1. am-InGaZnO<sub>4</sub>, O atom (bonded to 1 In, 1 Ga and 2 Zn; to 1 In, 1 Ga and 1 Zn without the defect; 3.71 Å from the defect) at an O vacancy holding one H (charge +1; as H on metal; the missing O was bonded to 1 Ga and 2 Zn; nearest metals Zn at 1.8 Å, Zn at 2.6 Å, Ga at 3.5 Å, Zn at 3.6 Å and Zn at 3.6 Å): r2SCAN (remark: such values missed their lab check; a learned potential made the glass; includes a lasting rearrangement of the glass) nuclear quadrupole coupling constant C_Q of ¹⁷O 3.14 MHz, EFG asymmetry parameter η 0.87
2. InMe3 adsorbed on α-cristobalite SiO2(101) with 4.9 single silanols per nm², associative (non-dissociative) adsorption at 0.61 nm⁻²: HSE06-D3//r²SCAN+rVV10 (remark: the same calculation in r2SCAN+rVV10 missed its lab check) adsorption energy (negative if bound) -0.90 eV
3. amorphous Ga2O3, Ga atom (neighbours O at 1.82, 1.85, 1.86 and 1.91 Å; nearest metal Ga at 3.01 Å; 4.0 Å from the defect) at an O vacancy holding one H (charge 0; as H on metal; the missing O was bonded to 3 Ga; nearest metals Ga at 1.8 Å, Ga at 2.0 Å, Ga at 2.6 Å, Ga at 2.7 Å and Ga at 3.0 Å): LAK on r²SCAN geometries (remark: a learned potential made the glass; it may ionize in a larger cell; this form is never the stable one in HSE06) s contribution to the local spin moment in the PAW sphere 0.005 electrons, p-projected spin density integrated over the atomic PAW sphere -0.001 electrons, spin-up minus spin-down d occupation in the atom's PAW sphere 0.000 electrons
4. HfO<sub>2</sub> (polar orthorhombic Pca2₁) doped with Sr on 3.12% of the cation sublattice and charge-balanced by vacancies on 1.56% of O sites, (001) thin film under +2% biaxial strain, one quasirandom Hf<sub>31</sub>SrO<sub>63</sub> supercell: r²SCAN+rVV10 V per cation 34.32 Å³, mean polar displacement of the anions from their fluorite sites 0.259 Å, mean in-plane stress (tensile positive) 8.2 GPa
5. OH-terminated amorphous HfO<sub>2</sub> (6.7 OH nm⁻²), trimethylgallium adsorbed, A = 1.19 nm² per cell: transition-state theory on ωB97M-V//r²SCAN+rVV10 (remark: not checked against measurements; one patch of a glass that a learned potential made) activation energy of non-dissociative desorption at 250 °C (Arrhenius) 1.03 eV, log10 of the molecular desorption rate constant in s⁻¹ at 150 °C 5.8, log10 of the molecular desorption rate constant in s⁻¹ at 250 °C 8.2, log10 of the molecular desorption rate constant in s⁻¹ at 350 °C 9.7, log10 of the molecular desorption rate constant in s⁻¹ at 450 °C 10.9
6. Si(100)-(2×1):H with H–Si–Si–H dimers, C atom (in C10H14IrO4; bonded to H and 2 C; one of 2 alike) of the adsorbed product of the step Si-H* + Ir(acac)3 → Si-Ir(acac)2* + Hacac, coverage 0.85 × 10¹⁴ cm⁻²: PBEsol ΔSCF on r²SCAN+rVV10 geometries (remark: not checked against measurements; the product may have lower forms) core-level C 1s binding-energy shift (relative to C bonded to H and 2 C in gaseous Ir(acac)3) -0.19 eV
7. cyclo[CH(SiCl<sub>3</sub>)CHCHCHCH] ring on Si-terminated MoSi<sub>2</sub>(112) (tetragonal phase): detailed balance with unit sticking on r²SCAN+rVV10//rev-vdW-DF2 (remark: the same calculation in rev-vdW-DF2 missed its lab check on binding energies) log₁₀ of the desorption rate coefficient in s⁻¹ at 200 °C -1.6, log₁₀ of the desorption rate coefficient in s⁻¹ at 300 °C 2.0, log₁₀ of the desorption rate coefficient in s⁻¹ at 400 °C 4.5
8. Cu<sub>4</sub>KSb<sub>2</sub> [No. 166], structure optimized with r2SCAN: HSE06 a-axis ρ₀λ figure of merit in the constant-mean-free-path approximation 15.9 ×10⁻¹⁶ Ω m², resistivity–mean free path product for transport along c, constant-λ approximation 5920 ×10⁻¹⁶ Ω m², resistivity scaling figure of merit ρλ (constant-λ approximation, from orientation-averaged σ) 23.9 ×10⁻¹⁶ Ω m²